| Compound | Symmetry | Case | Functional | Remark | Specific surface energy [J/m2] |
|---|---|---|---|---|---|
| InOTi3 | Pm-3m | (221) face | r²SCAN | - | 1.60 |
| As3Ga4Sb | P-43m | (100) face | r²SCAN+rVV10 | - | 0.99 |
| Cd3InMg3 | R3 | (3-1-21) face | r²SCAN | - | 0.48 |
| SrCu2Be | R-3m | (0001) surface | r²SCAN | - | 0.94 |
| O15Zr8 | P1 | (010) face | r²SCAN | may be polar | 1.33 |
| BiO6Ra2Y | Fm-3m | (100) face | r²SCAN | - | 1.04 |
| ZnPt3O4 | P-43n | (100) surface | r²SCAN | - | 0.88 |
| Bi2Th | P4/nmm | (001) face | r²SCAN+rVV10 | - | 0.76 |
| LiPd3H4 | Pm-3m | (221) surface | r²SCAN | - | 0.87 |
| Bi2O6W | Pca2_1 | (131) face | r²SCAN | may be polar | 1.08 |
| Co5GeMn6 | Cmmm | (010) face | r²SCAN | - | 2.00 |
| V3W | Pm-3n | (221) face | r²SCAN | - | 3.00 |
| CoSbTe | Pca2_1 | (001) face, no spin | r²SCAN | - | 0.81 |
| Cl5CsGe2 | Pmn2_1 | (201) face | r²SCAN+rVV10 | - | 0.18 |
| Ta2NbVIr4Ge4 | I-42m | (112) surface | r²SCAN | may be polar | 2.13 |
| CsRbK2Pd2P4 | Amm2 | (011) surface | r²SCAN+rVV10 | - | 0.37 |
| ullmannite-type BiIrSe | - | (210) face | r²SCAN | may be polar | 1.14 |
| AsMo2Si | P-6m2 | (10-12) face | GGA-PBEsol | - | 2.34 |
| C3N2Nb2Ti3 | R3m | (01-18) face | r²SCAN | - | 2.48 |
| AlGa3P4 | I-42m | (211) face | r²SCAN | - | 1.12 |
| Rb6Sn6Tl6Zn | R-3 | (02-21) face | r²SCAN | - | 0.22 |
| CuFS | P-1 | (-111) face | r²SCAN | - | 0.35 |
| BaGaNbO6Sr | F-43m | (110) face | r²SCAN | - | 1.21 |
| Hf2Pt3TiZn3 | Cmcm | (021) face | r²SCAN | - | 1.78 |
| ScPtZn | Cmcm | (001) surface | r²SCAN | - | 1.52 |
| AlSiTa | Cmcm | (111) face | r²SCAN | - | 1.74 |
| O8V2Zn3 | R-3m | (11-20) face | r²SCAN | - | 0.90 |
| Ba2Os3Si5 | Ibam | (010) face | r²SCAN | - | 0.47 |
| B3V | R-3m | (10-14) face | r²SCAN | - | 2.92 |
| PdPtSi | P-62m | (10-11) surface | r²SCAN | - | 1.66 |
| Al4B6O15 | R3 | (4-3-11) surface | r²SCAN | - | 1.31 |
| Mg6Pd3Sn | P-3m1 | (01-11) surface | r²SCAN | - | 0.88 |